We ran PBEsol+DMFT on Pd3Cr in I4/mmm, No. 139 and found that its calculated E_g is 0.0 eV.